Calculated properties

DFT (r2SCAN) run on Ba₂SrSiO₅ (space group No. 140) finished: cell volume per atom = 16.1 Å³/atom
HSE06+D3(BJ) run on CuC2N2Se2 (space group P-1), on the lattice of CuC2N2S2 finished: theoretical energy gap = 1.28 eV
hybrid DFT (HSE06) run on Sr2AsCl (space group R-3m), +1% biaxial strain in the (0001) plane finished: theoretical energy gap = 2.06 eV
TASK run on ordered Sc₀.₇₅Ga₀.₂₅N (space group No. 139), P = 7.5 GPa finished: theoretical Eg^dir = 1.391 eV
hybrid DFT (HSE06) run on BeAu₂ (space group No. 139) finished: E_f = -0.13 eV atom⁻¹
Stillinger-Weber (force field) run on Cd₂Zn₃S₂Se₃ (space group No. 44) finished: cell volume per atom = 23.4 Å³/atom
vdW-DF-cx run on rocksalt BeTe finished: E_f = 0.06 eV atom⁻¹
B1WC run on Tl₂In₃P₃S₃ (space group No. 6) (remark: doubtful: it includes the strain energy of another functional's geometry) finished: mixing enthalpy with respect to Pmm2 In₅P₃S₃ and Pmm2 Tl₅P₃S₃ = 4.676 meV per atom